| compound | system | method | principal ¹⁴N hyperfine value (smallest in size) [MHz] | principal ¹⁴N hyperfine value (middle in size) [MHz] | principal ¹⁴N hyperfine value (largest in size) [MHz] | core-polarization part of the isotropic ¹⁴N hyperfine coupling [MHz] |
|---|---|---|---|---|---|---|
| AlN | Hf_Al-Va_N, charge +1, spin 1/2, about Cs symmetry, nucleus: N with 4 Al at 1.88 to 1.91 Å, 3.57 Å from the atom with the most spin, mean of 2 alike | HSE06 | 4.93 | 5.00 | 7.23 | -0.54 |
| GaN | Ca_Ga-Li_i, charge +1, spin 1/2, about Cs symmetry, nucleus: N with 4 Ga at 1.92 to 1.95 Å, 2.81 Å from the atom with the most spin, mean of 2 alike | HSE06 | 0.97 | 0.98 | 11.3 | -3.37 |